DFT results

Sn$_{5}$S$_{2}$Te$_{3}$ [#12], on the lattice of Ge5S2Te3 by GGA-PBEsol -> frequency of the lowest Γ-point optical mode (negative values denote imaginary frequencies) 55.11 cm⁻¹
TaCuSi$_{2}$ (tantalum copper silicide) [#129], on the lattice of HfCuSi2 by HSE -> frequency of the lowest Γ-point optical mode (negative values denote imaginary frequencies) 88.99 cm⁻¹